[PBEsol] Ba2ZrTiO6 (P4mm), neutral point defect O_i, 30-atom cell, from the pure elements: formation energy = 1.2 eV
[PBEsol] HfPtSi (Pnma), (001) face, 7.5 Å film: calculated band gap = 0.0 eV
[SevenNet-0 (machine-learned potential)] ordered Sn0.25Si0.25Ge0.5 (P-4m2), neutral point defect Sn_Ge, 32-atom cell, from the pure elements: formation energy = 0.3 eV
[vdW-DF-cx] tetragonal HfO2: calculated band gap = 4.6 eV; vs experiment: HfO2 (phase not stated): band gap 5.9 eV